{"compound": "amorphous In-Zn-O with In:Zn = 1:3", "system": "O atom (bonded to 1 In and 3 Zn; 3.10 Å from the defect) at an O vacancy (charge +2; the missing O was bonded to 2 In and 2 Zn; nearest metals Zn at 1.8 Å, Zn at 2.4 Å, In at 2.6 Å, Zn at 2.6 Å and In at 2.7 Å)", "method": "HSE06 on r2SCAN geometries", "remark": "such values missed their lab check; a learned potential made the glass", "quadrupole coupling C_Q of ¹⁷O [MHz]": -0.95}
{"compound": "iridium", "space_group": "Fm-3m", "system": "in shear on (111) along [-1-12], other stresses relaxed", "method": "PBEsol", "remark": "the same calculation in r2SCAN missed its lab check; in r2SCAN an instability sets in before the peak", "ideal shear strength (first peak of the true stress) [GPa]": 30.8}
{"compound": "2H-molybdenum ditelluride", "system": "As substituting for Mo", "method": "r2SCAN+rVV10 with HSE06 band edges", "remark": "this method missed its lab check", "transition level above valence band (+1/0) [eV]": 0.29, "transition level below conduction band (+1/0) [eV]": 0.90, "transition level above valence band (0/-1) [eV]": 0.67, "transition level below conduction band (0/-1) [eV]": 0.52}
{"compound": "TiBr4 adsorbed on bare C54-TiSi2(001)", "system": "coverage 0.64 per nm², intact", "method": "r2SCAN+rVV10", "remark": "partly dissociated, with a bond stretched by over 18%; the thin slab distorts; the surface is metastable, as it has a lower form", "shortest bond from adsorbate Ti to surface Ti [Å]": 3.10, "shortest bond from adsorbate Br to surface Ti [Å]": 2.58, "shortest bond from adsorbate Ti to surface Si [Å]": 2.47, "largest change in Br-Ti bond length on adsorption [Å]": 0.549}
{"compound": "amorphous InGaZnO_x (In/Ga/Zn molar ratio 5/1/3)", "system": "O atom (bonded to 1 In, 1 Ga and 1 Zn at 1.83 to 2.12 Å), defect-free, quenched sample 2", "method": "r2SCAN with semicore states", "remark": "such values missed their lab check; a learned potential made the glass", "quadrupole coupling C_Q of ¹⁷O [MHz]": 4.54}
{"compound": "polar orthorhombic (Pca21) ZrO2 with Lu on 6.25% of the cation sites and compensating vacancies on 1.56% of the O sites", "system": "(001) film at -2% biaxial strain, one quasi-random Zr30Lu2O63 cell, single domain, axis 1 the long one and 3 along the polarization as counted from fluorite", "method": "r2SCAN+rVV10", "remark": "not checked against measurements", "elastic constant C44 [GPa]": 85, "elastic constant C55 [GPa]": 89, "elastic constant C66 [GPa]": 130}
{"compound": "In2O3:Sn (Ia-3, [Sn] = 4.8×10²⁰ cm⁻³, 1.56% of In sites)", "system": "periodic array of neutral dopants, site beside 6 O, at the undoped r2SCAN lattice, site symmetry -3", "method": "r²SCAN", "remark": "not checked against measurements; another form is close in energy, and other methods may prefer it", "mean nearest-neighbor distance of Sn [Å]": 2.094, "displacement of Sn from the lattice site [Å]": 0.00, "mean nearest-neighbor distance of the replaced atom in the undoped host [Å]": 2.183, "mean linear lattice strain if the cell were freed [%]": 0.053, "linear lattice strain per dopant density [Å³]": 1.12, "theoretical change in the band gap from the dopants' lattice strain alone [eV]": -0.009}
{"compound": "α-cristobalite SiO2(101) with 4.9 single silanols per nm²", "system": "reaction O-Hf(NEtMe)3* + MeNH2 → O-Hf(NHMe)(NEtMe)2* + HNEtMe (co-reactant's ligand exchange; following O-H* + Hf(NEtMe)4 → O-Hf(NEtMe)3* + HNEtMe; the grafted Hf is bonded to one O and one OH of the surface), 1.63 nm² cell", "method": "HSE06-D3(BJ)//r2SCAN+rVV10", "remark": "r2SCAN+rVV10 missed its lab check on barriers; a barrierless path may exist; a lower path may exist; other bonds change too", "reverse barrier (from the adsorbed products) [eV]": 0.98}
{"compound": "a-HfO2 with an OH site density of 6.7 sites/nm²", "system": "reaction O-H* + Hf(NMe2)4 → O-Hf(NMe2)3* + HNMe2 (Hf(NMe2)4 = tetrakis(dimethylamido)hafnium) at a full inhibitor layer of trimethoxy(propyl)silane (bound by Si(nPr)(OMe)3 + H* → SiC5H13O2* + CH4O; 2.5 per nm²), less one molecule per cell,, 1.19 nm² cell", "method": "ωB97M-V//r2SCAN+rVV10", "remark": "not checked against measurements; one patch of a glass that a learned potential made", "reaction energy (from the separated reactants to the adsorbed products) [eV]": -1.07, "reaction energy (from the separated reactants to the separated products) [eV]": -0.54}
{"compound": "slab model of the orthorhombic Pbcn Hf0.5Zr0.5O2 (010) surface (free-standing, 6 cation layers)", "system": "indexed on a 4.9 × 5.7 × 5.2 Å cell, Hf and Zr in alternate planes, bare", "method": "r2SCAN+rVV10", "remark": "not checked against measurements", "mean bond length of O bound to 2 cations (at the face with the higher vacuum level) [Å]": 2.02, "mean Bader charge of O bound to 2 cations (at the face with the higher vacuum level) [e]": -1.28, "mean bond length of O bound to 3 cations (at the face with the higher vacuum level) [Å]": 2.09, "mean Bader charge of O bound to 3 cations (at the face with the higher vacuum level) [e]": -1.32}
{"compound": "reaction MoH2Cp2* → MoH2(Cp)* + (Cp)* on Mo(110) precovered with 1.7 (Cp) per nm²", "system": "1.75 nm² cell", "method": "harmonic transition-state theory on optB88-vdW//rev-vdW-DF2", "remark": "the same calculation in rev-vdW-DF2 missed its lab check on clean surfaces' barriers; the barrier may be far too high, as the path may not begin at the reactant's lowest pose; may be too fast, as any rise to the separated fragments isn't counted", "log10 of the forward rate constant in s⁻¹ (200 °C)": 3.1, "log10 of the forward rate constant in s⁻¹ (300 °C)": 4.8, "log10 of the forward rate constant in s⁻¹ (400 °C)": 6.1, "log10 of the reaction probability per collision from the gas (300 °C, if the layer doesn't block it)": 0.0}
{"compound": "perovskite (SrTiO3)_4 containing 3 substitutional Ba at Sr positions", "system": "lowest arrangement found, (111) film at -2% biaxial strain, space group Pm, pseudocubic axes a ≤ b ≤ c", "method": "LDA", "remark": "not checked against measurements; functionals disagree on how polar it is; for one orientation of the dopants; the cell is polar, so this may be a frozen ferroelectric's response; omits the quantum motion that keeps real SrTiO3 non-polar; includes local shifts around the defects", "ionic polarization from formal charges [μC/cm²]": 8.4}